First-principles data

| crystal | case | functional | remark | thermochemical threshold energy at 0 K [eV] |
|---|---|---|---|---|
| H⁺ fragment ion production via e⁻ + AlH3(AsH3) → AlH2(AsH3) + H⁺ + 2e⁻ in the gas phase | - | CCSD(T)//ωB97X-D3(BJ) | not checked against measurements | 17.20 |
| reaction RuF2(CO)(g) + e⁻ → RuF2⁻(g) + CO(g) | - | CCSD(T)//ωB97X-D3(BJ) | not checked against measurements | -1.08 |
| reaction Ga(GeH3)Cl2(g) + e⁻ → GaCl2⁻(g) + GeH3(g) | - | PBE0-D3(BJ)//ωB97X-D3(BJ) | not checked against measurements | -0.19 |
| gas-phase dissociative electron attachment e⁻ + Ni(dmap)2 → Ni(dmap)⁻ + dmap | dmap: 1-dimethylamino-2-propoxo | B2GP-PLYP-D3(BJ)//ωB97X-D3(BJ) | not checked against measurements; the double hybrid and the other functionals disagree; a ground state's spin is unsure; an electronic state is unsure | 4.86 |
| the gas-phase dissociative electron attachment e⁻ + ZnMePh → ZnMe⁻ + Ph | - | ωB97M-V//ωB97X-D3(BJ) | not checked against measurements | 2.76 |
| gas-phase ion-pair formation e⁻ + c-C5HF7 → C5F7⁺ (SMILES FC1=[C]C(F)(F)C(F)(F)C1(F)F) (rearranged) + H⁻ + e⁻ | parent molecule: 1,3,3,4,4,5,5-heptafluorocyclopentene | r2SCAN-D4//ωB97X-D3(BJ) | not checked against measurements | 12.10 |
| gas-phase dissociative ionization e⁻ + c-C6H12 → C6H11⁺ (SMILES [CH]1CCCCC1) + H + 2 e⁻ | parent molecule: cyclohexane | ωB97M-V//ωB97X-D3(BJ) | - | 11.09 |
| dissociative attachment process e + CrO2H2 → H + CrO2H⁻ in the gas phase | - | ωB97M-V//ωB97X-D3(BJ) | not checked against measurements; unsure, as CCSD(T) disagrees; the double hybrid and the other functionals disagree | -1.09 |
| dissociative electron ionisation of an isolated AlF(NH2) molecule into Al(NH2)⁺, atomic fluorine and 2 outgoing electrons | - | CCSD(T)//ωB97X-D3(BJ) | not checked against measurements | 13.40 |
| the gas-phase dissociative electron attachment e⁻ + NH2 → NH + H⁻ | - | CCSD(T)//ωB97X-D3(BJ) | not checked against measurements | 3.22 |
| dissociative electron ionisation of an isolated InCl3(AsH3) molecule into InCl2(AsH3)⁺, atomic chlorine and 2 outgoing electrons | - | B2GP-PLYP-D3(BJ)//ωB97X-D3(BJ) | not checked against measurements | 10.87 |
| gas-phase DEA reaction CHF2 + e⁻ → CHF + F⁻ | - | r2SCAN-D4//ωB97X-D3(BJ) | not checked against measurements | 1.83 |
| Cl⁺ fragment ion production via e⁻ + Nb(SiH3)Cl4 → Nb(SiH3)Cl3 + Cl⁺ + 2e⁻ in the gas phase | - | B2GP-PLYP-D3(BJ)//ωB97X-D3(BJ) | not checked against measurements | 16.33 |
| gas-phase DEA reaction PtO(OH) + e⁻ → Pt(OH) + O⁻ | - | CCSD(T)//ωB97X-D3(BJ) | not checked against measurements; some of this molecule's thresholds have a large triples correction; spin-contaminated | 3.04 |
| electron-impact fragmentation of In(OH)2 gas into the positive ion In(OH)⁺ and the negative ion OH⁻ | - | ωB97M-V//ωB97X-D3(BJ) | not checked against measurements | 9.11 |
| gas-phase dissociative ionization e⁻ + NbO(OMe)3 → NbO(OMe)2⁺ + OCH3 + 2 e⁻ | - | PBE0-D3(BJ)//ωB97X-D3(BJ) | not checked against measurements | 11.53 |
| the gas-phase dissociative electron attachment e⁻ + AsH2(OiPr) → AsH(OiPr)⁻ + H | - | r2SCAN-D4//ωB97X-D3(BJ) | not checked against measurements | 1.87 |
| gas-phase dissociative ionization e⁻ + InH(NMe3) → InH + NMe3⁺ + 2 e⁻ | - | r2SCAN-D4//ωB97X-D3(BJ) | not checked against measurements | 8.04 |
| gas-phase dissociative ionization e⁻ + Hf(NMe2)(OEt) → Hf(OEt) + NMe2⁺ + 2 e⁻ | - | B2GP-PLYP-D3(BJ)//ωB97X-D3(BJ) | not checked against measurements; a ground state's spin is unsure; the ion is taken intact, though it has a lower isomer | 12.81 |
| gas-phase dissociative ionization e⁻ + LiCp → Li + Cp⁺ + 2 e⁻ | - | CCSD(T)//ωB97X-D3(BJ) | not checked against measurements | 12.09 |
| gas-phase dissociative ionization e⁻ + ZrMe → Zr⁺ + CH3 + 2 e⁻ | - | PBE0-D3(BJ)//ωB97X-D3(BJ) | not checked against measurements; a ground state's spin is unsure; an atom's spin-orbit lowering may be too small | 9.07 |
| gas-phase electron-impact dissociative ionization CrS + e⁻ → Cr⁺ + S + 2e⁻ | - | PBE0-D3(BJ)//ωB97X-D3(BJ) | not checked against measurements | 10.15 |
| the gas-phase ion-pair formation e⁻ + MoHF → MoF⁺ + H⁻ + e⁻ | - | PBE0-D3(BJ)//ωB97X-D3(BJ) | not checked against measurements | 9.94 |
| dissociative attachment process e + MoH6 → H + MoH5⁻ in the gas phase | - | CCSD(T)//ωB97X-D3(BJ) | not checked against measurements | 1.07 |